DFT results

- Ca3Ga3NbSi2O14 (space group P321): r2SCAN meta-GGA m_e* 1.80 m0
- La2PuTaN5 (space group Cmc2_1): r2SCAN meta-GGA m_e* 1.10 m0
- C12H18ClIrO (space group P-1): r²SCAN+rVV10 m_e* 9.20 m0
- dimorphite (As4S3) (space group Pnma): r²SCAN+rVV10 m_e* 1.40 m0
- Rb3NdTb2Se6 (space group C2/m): r²SCAN+rVV10 m_e* 0.52 m0
- C11H12N2OS (space group P-1): r²SCAN+rVV10 m_e* 11.00 m0
- Fr2CuMnS4 (space group Fddd): r²SCAN+rVV10 m_e* 1.10 m0
- K3Np2O5F2 (space group I4/mmm): r2SCAN meta-GGA m_e* 6.70 m0
- Li5TlO4 (space group P4_2/nmc): r2SCAN meta-GGA m_e* 0.57 m0
- C17H15ClO2 (space group P2_1): r²SCAN+rVV10 m_e* 7.00 m0
- Ba3Sr2Si2N6 (space group C2/c): r2SCAN meta-GGA m_e* 0.56 m0
- Li2MoOF5 (space group Cm): r²SCAN+U m_e* 17.00 m0
- K3CeTb2S6 (space group C2/m): r²SCAN+rVV10 m_e* 0.72 m0
- Na3PO3S (space group R3c): r2SCAN meta-GGA m_e* 0.43 m0
- Mg14ZnMnO16 (space group Pmmm): r²SCAN+U m_e* 0.37 m0
- MgMn2O4 (space group P2_1): r²SCAN+U m_e* 1.70 m0
- Sr2CaAs2 (space group P-3m1): r²SCAN+rVV10 m_e* 0.44 m0
- Cu6TaNbTe8 (space group P-4m2): r²SCAN+rVV10 m_e* 1.10 m0
- C8H8BiCl3N4 (space group P-1): r²SCAN+rVV10 m_e* 6.70 m0
- RbScCr2O8 (space group C2/m): r2SCAN meta-GGA m_e* 1.80 m0
- Cs3HSe (space group Pmmn): r²SCAN+rVV10 m_e* 0.99 m0
- Ba6BiSb2As (space group P2_1/c): r²SCAN+rVV10 m_e* 0.28 m0
- Rb2PbGeI6 (space group Fm-3m): r²SCAN+rVV10 m_e* 0.18 m0
- MgV3O8 (space group C2/c): r²SCAN+U m_e* 14.00 m0
- MgMo3S4 (space group P-1): r2SCAN meta-GGA m_e* 0.93 m0
- C17H19N (space group P-1): r²SCAN+rVV10 m_e* 2.50 m0
- MgCd2O3 (space group P-3m1): r2SCAN meta-GGA m_e* 0.22 m0
- C6H4N3Cl (space group P-1): r²SCAN+rVV10 m_e* 6.30 m0
- YAlO3 (space group Imma): r2SCAN meta-GGA m_e* 0.80 m0
- CdMn2I6 (space group C2/m): r²SCAN+U+rVV10 m_e* 1.80 m0
- SrCrO4 (space group P21/c): r2SCAN meta-GGA m_e* 9.60 m0
- C12H18Co3N4O18 (space group P-1): r²SCAN+U+rVV10 m_e* 8.70 m0